Simulation summary

1. Mg4In4Sn (space group Cm): PBEsol E$_{form}$ -0.10 eV atom⁻¹
2. In8N3As4Sb (space group P3m1): vdW-DF-C09 (remark: doubtful: it includes the strain energy of another functional's geometry) E$_{form}$ 0.06 eV atom⁻¹
3. tetragonal Co$_{4}$Al$_{3}$Si (space group P4/mmm, #123): PBEsol E$_{form}$ -0.64 eV atom⁻¹
4. orthorhombic In$_{5}$GaSb$_{6}$ (space group C222, #21): r2SCAN E$_{form}$ -0.24 eV atom⁻¹
5. cubic inverse perovskite Ca$_{3}$GeO: LAK E$_{form}$ -1.67 eV atom⁻¹
6. monoclinic NiGa$_{2}$P$_{3}$ (space group Cm, #8): r2SCAN E$_{form}$ -0.29 eV atom⁻¹
7. orthorhombic ordered In$_{0.5}$Al$_{0.5}$As$_{0.5}$Sb$_{0.5}$ (space group Pmmn, #59): r2SCAN (remark: doubtful: it includes the strain energy of another functional's geometry) E$_{form}$ 0.02 eV atom⁻¹
8. Rb3SbBr6 (space group Fm-3m): revTPSS E$_{form}$ -1.39 eV atom⁻¹
9. PbS (space group Amm2): LDA (remark: doubtful: it includes the strain energy of another functional's geometry) E$_{form}$ -0.41 eV atom⁻¹ [measured: PbS (Fm-3m): formation enthalpy = -100.4 kJ/mol (298 K)]
10. tetragonal Pu$_{4}$LuCo$_{3}$ (space group I4/mcm, #140): PBEsol (remark: doubtful) E$_{form}$ -0.14 eV atom⁻¹
11. trigonal W$_{2}$ZrS$_{5}$Te (space group P3m1, #156): optB88-vdW E$_{form}$ -0.98 eV atom⁻¹
12. Cu2VGaO4 (space group P-6m2): r2SCAN E$_{form}$ -1.67 eV atom⁻¹
13. hexagonal CsLaS$_{2}$ (space group P6$_{3}$/mmc, #194): MACE-MPA-0 (machine-learned potential) E$_{form}$ -1.90 eV atom⁻¹
14. trigonal Co$_{6}$NiTa$_{2}$V$_{2}$ (space group P3m1, #156): vdW-DF-C09 (remark: doubtful: it includes the strain energy of another functional's geometry) E$_{form}$ -0.12 eV atom⁻¹
15. monoclinic PtNi$_{7}$Si$_{8}$ (space group Cm, #8): revTPSS (remark: doubtful: it includes the strain energy of another functional's geometry) E$_{form}$ -0.59 eV atom⁻¹
16. tetragonal ordered ZnTe$_{0.5}$Se$_{0.5}$ (space group P-4m2, #115): LAK E$_{form}$ -0.74 eV atom⁻¹
17. Li3LaAs2 (space group P-3m1): SevenNet-l3i5 (machine-learned potential) E$_{form}$ -1.03 eV atom⁻¹
18. monoclinic Pb$_{2}$MgSnSe$_{2}$S$_{2}$ (space group Pm, #6): HSE06 (remark: doubtful: it includes the strain energy of another functional's geometry) E$_{form}$ -0.69 eV atom⁻¹
19. W2NbGe2 (space group P4/mbm): revTPSS (remark: doubtful: it includes the strain energy of another functional's geometry) E$_{form}$ 0.05 eV atom⁻¹
20. tetragonal CrSb$_{2}$O$_{6}$ (space group P4$_{2}$/mnm, #136): r2SCAN E$_{form}$ -1.75 eV atom⁻¹
21. Ni2CuAgIn2 (space group Amm2): BEEF-vdW (remark: doubtful: it includes the strain energy of another functional's geometry) E$_{form}$ 0.04 eV atom⁻¹
22. tetragonal Ba$_{2}$CuO$_{2}$Cl$_{2}$ (space group I4/mmm, #139): rev-vdW-DF2 E$_{form}$ -2.30 eV atom⁻¹
23. tetragonal WPd$_{2}$NiGe$_{2}$ (space group P-4m2, #115): PET-OMat-S (machine-learned potential) E$_{form}$ -0.08 eV atom⁻¹
24. ZrTiWTe6 (space group P-31c): PET-MAD-S 1.6 (machine-learned potential) (remark: doubtful: it includes the strain energy of another functional's geometry) E$_{form}$ -0.57 eV atom⁻¹